Calculated properties

crystal & case & method & remark & result \\
\hline
amorphous phase of TiSi2O6 & reaction Ti-O + NH3 → Ti-NH2 + H-O of one molecule with one Ti-O bond, breaking one 1.82 Å bond, chosen for its low saddle-point energy, between an attacked Ti with 4 O ligands and a leaving O linking 2 Ti at an angle of 131° & r²SCAN+rVV10 & this method missed its lab check on reaction energies; a learned potential made the glass; other bonds change too; the search is unsure in glasses with a metal & ΔGr (T = 25 °C, pi = 1 bar for every gas) 0.27 eV; ΔGr (T = 400 °C, pi = 1 bar for every gas) 0.85 eV; ΔGr (T = 900 °C, pi = 1 bar for every gas) 1.56 eV \\
amorphous phase of SrTiO3 & reaction Sr-O + NH3 → Sr-NH2 + H-O of one molecule with one Sr-O bond, reacting bond 2.61 Å, picked for a low product, attacked Sr CN(O) = 8, leaving O CN = 1 Ti + 3 Sr, angles to the bond 87°/104°/159° & r²SCAN+rVV10 & this method missed its lab check on reaction energies; a learned potential made the glass; other bonds change too; the search is unsure in glasses with a metal; the attacked bond doesn't fully break & ΔGr (T = 25 °C, pi = 1 bar for every gas) 0.67 eV; ΔGr (T = 400 °C, pi = 1 bar for every gas) 1.30 eV; ΔGr (T = 900 °C, pi = 1 bar for every gas) 2.08 eV \\
Si52N56H16 supercell representing Si-rich amorphous SiN:H with 13 at% H & reaction Si-H + HBr → Si-Br + H2 of one molecule with one Si-H bond, at one 1.5 Å bond picked for a low transition state and for a low product, with the attacked Si bonded to 1 H, 2 N and 1 Si, and the leaving H to 1 Si & r²SCAN+rVV10 & this method missed its lab check on reaction energies; the glass is a bond-switching model & Gibbs free energy of reaction at 25 °C with the byproduct released to the gas phase and each gas at 1 bar -1.34 eV; Gibbs free energy of reaction at 400 °C with the byproduct released to the gas phase and each gas at 1 bar -1.27 eV; Gibbs free energy of reaction at 900 °C with the byproduct released to the gas phase and each gas at 1 bar -1.21 eV \\
fluorine-doped silicate glass (SiOF) with 7 at% F (Si36F8O68 supercell) & reaction Si-O + H2S → Si-SH + H-O of one molecule with one Si-O bond, at one Si–O–Si linkage of 128°, 1.63 Å breaking bond selected for a low-energy final state, target Si bonded to 4 O, leaving O to 2 Si & r²SCAN+rVV10 & this method missed its lab check on reaction energies; the glass is a bond-switching model & ΔGr (T = 25 °C, pi = 1 bar for every gas) 0.69 eV; ΔGr (T = 400 °C, pi = 1 bar for every gas) 1.28 eV; ΔGr (T = 900 °C, pi = 1 bar for every gas) 2.01 eV \\
amorphous phase of GeSe2 & reaction Ge-Se + NH3 → Ge-NH2 + H-Se of one molecule with one Ge-Se bond, breaking one 2.37 Å bond, chosen for its low saddle-point energy, between an attacked Ge with 4 Se ligands and a leaving Se linking 2 Ge at an angle of 101° & r²SCAN+rVV10 & this method missed its lab check on reaction energies; a learned potential made the glass & ΔGr (T = 25 °C, pi = 1 bar for every gas) 0.59 eV; ΔGr (T = 400 °C, pi = 1 bar for every gas) 1.11 eV; ΔGr (T = 900 °C, pi = 1 bar for every gas) 1.73 eV \\
amorphous phase of As2Se3 & reaction As-As + HF → As-F + H-As of one molecule with one As-As bond, single As–As bond (2.57 Å) chosen for a low TS energy, attacked As with 2 Se and 1 As neighbours, leaving As with 2 Se and 1 As neighbours at angles of 93° and 104° to the bond & r²SCAN+rVV10 & this method missed its lab check on reaction energies; a learned potential made the glass & ΔGr (T = 25 °C, pi = 1 bar for every gas) 0.58 eV; ΔGr (T = 400 °C, pi = 1 bar for every gas) 1.11 eV; ΔGr (T = 900 °C, pi = 1 bar for every gas) 1.79 eV \\
amorphous phase of La2O3 & reaction La-O + CH3OH → La-OCH3 + H-O of one molecule with one La-O bond, for one 2.37 Å bond chosen for a low-energy transition state, attacked La bonded to 5 O, leaving O bonded to 4 La at 103°, 112° and 139° to that bond & r²SCAN+rVV10 & this method missed its lab check on reaction energies; a learned potential made the glass; other bonds change too; the search is unsure in glasses with a metal; the molecule falls apart with no barrier; the attacked bond doesn't fully break & ΔGr (T = 25 °C, pi = 1 bar for every gas) -0.24 eV; ΔGr (T = 400 °C, pi = 1 bar for every gas) 0.47 eV; ΔGr (T = 900 °C, pi = 1 bar for every gas) 1.37 eV \\
amorphous phase of Zn2SiO4 & reaction Zn-O + HCl → Zn-Cl + H-O of one molecule with one Zn-O bond, for one 2.04 Å bond chosen for a low-energy transition state, attacked Zn bonded to 5 O, leaving O bonded to 1 Si and 2 Zn at 104° and 125° to that bond & r²SCAN+rVV10 & this method missed its lab check on reaction energies; a learned potential made the glass; other bonds change too; the search is unsure in glasses with a metal; the molecule falls apart with no barrier; includes a settling of the glass itself & ΔGr (T = 25 °C, pi = 1 bar for every gas) -1.17 eV; ΔGr (T = 400 °C, pi = 1 bar for every gas) -0.60 eV; ΔGr (T = 900 °C, pi = 1 bar for every gas) 0.14 eV \\
amorphous Na2Si2O5 & reaction Na-O + NH3 → Na-NH2 + H-O of one molecule with one Na-O bond, at one 2.28 Å bond picked as typical, with the attacked Na bonded to 5 O, and the leaving O to 1 Si and 3 Na at angles of 86°, 99° and 134° to the bond & r²SCAN+rVV10 & this method missed its lab check on reaction energies; a learned potential made the glass; other bonds change too; the search is unsure in glasses with a metal; includes a lasting rearrangement of the glass & ΔGr (T = 25 °C, pi = 1 bar for every gas) 1.94 eV; ΔGr (T = 400 °C, pi = 1 bar for every gas) 2.54 eV; ΔGr (T = 900 °C, pi = 1 bar for every gas) 3.27 eV \\
amorphous phase of InGaZnO4 & reaction Zn-O + H2 → Zn-H + H-O of one molecule with one Zn-O bond, at one 1.99 Å bond picked for a low product, with the attacked Zn bonded to 4 O, and the leaving O to 1 Ga, 1 Zn and 1 In at angles of 100° and 116° to the bond & r²SCAN+rVV10 & this method missed its lab check on reaction energies; a learned potential made the glass; other bonds change too; the search is unsure in glasses with a metal; reducing the cations instead may be far more favourable; includes a lasting rearrangement of the glass & ΔGr (T = 25 °C, pi = 1 bar for every gas) 0.18 eV; ΔGr (T = 400 °C, pi = 1 bar for every gas) 0.65 eV; ΔGr (T = 900 °C, pi = 1 bar for every gas) 1.28 eV \\